Task: estimate the HSE06 result for Tc_i in elemental silicon-I (charge -1, spin 1, about Td symmetry, nucleus: Si with 4 Si at 2.31 to 2.36 Å, 4.77 Å from the atom with the most spin, mean of 4 alike) (remark: sensitive to the k-mesh; the isotropic part lacks core polarization).
Answer: isotropic part of the ²⁹Si hyperfine tensor 6.77 MHz and ²⁹Si dipolar hyperfine coupling T (A∥ = a_iso + 2T) 0.18 MHz

Task: estimate the HSE06 result for the C_Si-V_Si associate in 4H-carborundum (4H polytype, charge -3, spin 1/2, on the hexagonal site of Si and the quasi-cubic site of Si, about Cs symmetry, nucleus: Si with 4 C at 1.86 to 1.92 Å, 1.88 Å from the atom with the most spin, mean of 2 alike) (remark: the isotropic part lacks core polarization).
Answer: isotropic part of the ²⁹Si hyperfine tensor 39.1 MHz and ²⁹Si dipolar hyperfine coupling T (A∥ = a_iso + 2T) 1.22 MHz

Q: What does PBEsol on HSE06 geometries give for the V_Si-O_i associate in beta-trisilicon tetranitride (charge +3, spin 1/2, about C1 symmetry, nucleus: Si with 4 N at 1.71 to 1.89 Å, 2.91 Å from the atom with the most spin) (remark: the isotropic part lacks core polarization)?
A: The isotropic part of the ²⁹Si hyperfine tensor is -12.2 MHz and the ²⁹Si dipolar hyperfine coupling T (A∥ = a_iso + 2T) is -2.21 MHz.

Q: What does HSE06 give for the V_O-V_O associate in quartz (silicon dioxide) in P3_221 (charge +1, spin 1/2, about C1 symmetry, nucleus: Si with 4 O at 1.61 to 1.62 Å, 3.07 Å from the atom with the most spin) (remark: this charge is never the stable one; the isotropic part lacks core polarization)?
A: The isotropic part of the ²⁹Si hyperfine tensor is -23.5 MHz and the ²⁹Si dipolar hyperfine coupling T (A∥ = a_iso + 2T) is -1.78 MHz.